Calculated properties

HSE06 ΔSCF on r²SCAN geometries run on amorphous InGaZnO4 of low density (5.24 g/cm³), O atom (neighbours Ga at 1.98 Å (which has 5 O), In at 2.19 Å (4 O), In at 2.21 Å (5 O), In at 2.23 Å (5 O); 2.47 Å from the defect) at an O vacancy holding two H (charge 0; as two H on metals; the missing O was bonded to 2 In and 1 Ga; nearest metals Ga at 1.8 Å, In at 2.3 Å, In at 2.4 Å, Ga at 3.2 Å and Ga at 3.4 Å) (remark: not checked against measurements; a learned potential made the glass) finished: E_B(O 1s) − ⟨E_B(O 1s, defect-free film)⟩ = 0.39 eV
r²SCAN ΔSCF on r²SCAN+rVV10 geometries run on amorphous SiO₂ with 4.1 OH groups/nm², O atom (in C6H15O3Si; bonded to C and Si; accepting an H bond from O) of the adsorbed product of the step O-H* + Si(OEt)4 → O-Si(OEt)3* + EtOH, coverage 0.69 per nm² (remark: not checked against measurements; one small patch, and a learned potential made the glass; the surface is metastable, as it has a lower form; the product may have lower forms) finished: shift in oxygen 1s binding energy from that of oxygen bonded to carbon and silicon in tetraethoxysilane vapour = 0.60 eV, initial-state part of the O 1s shift (relative to O bonded to C and Si in gaseous Si(OEt)4) = 1.27 eV, final-state (screening) part of the O 1s shift (relative to O bonded to C and Si in gaseous Si(OEt)4) = -0.67 eV